Computed values

Calculations on an interfacial N dangling bond backed by three Ga, with F added, in Si₃N₄ on the polar faces of GaN (1.1 Å into the GaN from interface 2, the N face, (000-1), of GaN against Si3N4) with HISS (remark: one site in one model; the site was built around H, so may be tight; a lower structure may be missing; a nearby site is lower; a lower state of another sort isn't counted; not checked against measurements) yield a binding energy of F relative to a free F atom (positive if bound), charge state 0 before and after binding of 2.52 eV and a F BE w.r.t. isolated atom (Fermi level at GaN VB maximum, positive = bound) of 2.52 eV.
Calculations on the F-decorated V_O near the interface between the (100) face of orthorhombic HfO₂ and amorphous SiO₂ (0.3 Å into the orthorhombic HfO2 from interface 1) with HISS (remark: one site in one model; not checked against measurements) yield a binding energy (positive if bound) relative to a free F atom (Fermi level at the VBM of orthorhombic HfO2) of 1.86 eV, a binding energy (positive if bound) relative to a free F atom (Fermi level at mid-gap of orthorhombic HfO2) of 5.31 eV and a binding energy (positive if bound) relative to a free F atom (Fermi level at the CBM of orthorhombic HfO2) of 1.65 eV.
With r2SCAN, we obtain for a V_O–F complex near the interface of Al₂O₃ with In-terminated InAs(001) (0.4 Å into the amorphous Al2O3 from interface 1, the upper cation-terminated (001) face of InAs against Al2O3) (remark: one site in one model; includes a wider rearrangement of the stack; not checked against measurements) a binding energy of F relative to a free F atom (positive if bound), charge state +1 before and after binding of 6.30 eV.
With HSE06, we obtain for an O vacancy with added F near the interface of amorphous SiO2 on β-Ga2O3(-201) (1.0 Å into the β-Ga2O3 from interface 1) (remark: one site in one model; not checked against measurements) a binding energy of F relative to a free F atom (positive if bound), charge state +1 before and after binding of 6.20 eV, a binding energy of F relative to a free F atom (positive if bound), charge state 0 before and after binding of 4.33 eV, a binding energy (positive if bound) relative to a free F atom (Fermi level at the VBM of β-Ga2O3) of 3.56 eV, a binding energy (positive if bound) relative to a free F atom (Fermi level at mid-gap of β-Ga2O3) of 5.66 eV and a binding energy (positive if bound) relative to a free F atom (Fermi level at the CBM of β-Ga2O3) of 4.33 eV.
With HISS, we obtain for an O vacancy with added F near the interface of amorphous La2O3 on amorphous SiO2 (0.3 Å into the amorphous SiO2 from interface 1) (remark: one site in one model; not checked against measurements) a binding energy of F relative to a free F atom (positive if bound), charge state +1 before and after binding of 7.19 eV, a binding energy of F relative to a free F atom (positive if bound), charge state 0 before and after binding of 4.78 eV, an energy required to remove the F atom to a free atom, with the Fermi level at the VBM of amorphous La₂O₃ of 4.01 eV and an energy released on binding a free F atom, with the Fermi level at mid-gap of amorphous La₂O₃ of 6.69 eV.
With HSE06, we obtain for Si-site C complexed with F in the vicinity of the interface between SiO₂ and basal-plane 4H-SiC (3.2 Å into the 4H-SiC from interface 1, the Si face, (0001), of 4H-SiC against SiO2) (remark: one site in one model; includes a wider rearrangement of the stack; not checked against measurements) an energy required to remove the bound F as a free atom when the Fermi level lies at the 4H-SiC valence band maximum (VBM) of 3.42 eV.
With HISS, we obtain for an O vacancy plus F close to the interface between Al₂O₃ and the (0001) face of GaN (1.1 Å into the amorphous Al2O3 from interface 2, the N face, (000-1), of GaN against Al2O3) (remark: one site in one model; a nearby site is lower; a lower state of another sort isn't counted; a lower structure may be missing; not checked against measurements) a F BE w.r.t. isolated atom (Fermi level at GaN VB maximum, positive = bound) of 5.56 eV.
With r2SCAN, we obtain for N on O's site with added F near the interface of amorphous HfO2 on amorphous In2O3 (5.5 Å into the amorphous In2O3 from interface 1) (remark: one site in one model; includes a wider rearrangement of the stack; an unsure charge correction; its depth differs with its charge; not checked against measurements) a binding energy of F relative to a free F atom (positive if bound), charge state +6 before and after binding of 4.52 eV, an energy required to remove the F atom to a free atom, with the Fermi level at the VBM of amorphous In₂O₃ of 3.34 eV and an energy released on binding a free F atom, with the Fermi level at mid-gap of amorphous In₂O₃ of 3.91 eV.
Calculations on an O vacancy with added F near the interface of amorphous La2O3 on amorphous HfO2 (0.5 Å into the amorphous HfO2 from interface 1) with HSE06 (remark: one site in one model; a lower structure may be missing; not checked against measurements) yield an energy required to remove the F atom to a free atom, with the Fermi level at the VBM of amorphous La₂O₃ of 3.18 eV and an energy released on binding a free F atom, with the Fermi level at mid-gap of amorphous La₂O₃ of 5.55 eV.
Calculations on substitutional N on an O site with added F near the amorphous SiO₂/amorphous InGaZnO₄ interface (1.3 Å into the amorphous InGaZnO4 from interface 1) with r2SCAN (remark: one site in one model; its depth differs with its charge; not checked against measurements) yield a binding energy of F relative to a free F atom (positive if bound), charge state -1 before and after binding of 3.45 eV and a binding energy of F relative to a free F atom (positive if bound), Fermi level at the CBM of amorphous InGaZnO₄ of 3.45 eV.
Calculations on an O vacancy with added F near the interface of amorphous HfO2 on amorphous Al2O3 (5.0 Å into the amorphous Al2O3 from interface 1) with HISS (remark: one site in one model; includes a wider rearrangement of the stack; an unsure charge correction; not checked against measurements) yield a binding energy of F relative to a free F atom (positive if bound), charge state +1 before and after binding of 7.09 eV.
With HISS, we obtain for substitutional W on an Ga site with added F near the amorphous HfO₂/amorphous InGaZnO₄ interface (2.8 Å into the amorphous InGaZnO4 from interface 1) (remark: one site in one model; its depth differs with its charge; not checked against measurements) a binding energy of F relative to a free F atom (positive if bound), charge state +2 before and after binding of 4.58 eV.
Calculations on a regular Si–Si bond with a single additional F atom, near the SiO₂/Si-strained Si₀.₅Ge₀.₅(001) interface (1.6 Å into the Si0.5Ge0.5 from interface 1) with HISS (remark: one site in one model; its depth differs with its charge; not checked against measurements) yield an E_b vs. free F atom (E_F = E_c of Si₀.₅Ge₀.₅, > 0 if bound) of 4.04 eV.